{"compound": "one Ag adatom on strained Cu(110) (εxx = εyy = +1.5%)", "method": "r²SCAN+rVV10", "energy change on swapping places with a surface atom [eV]": 0.163}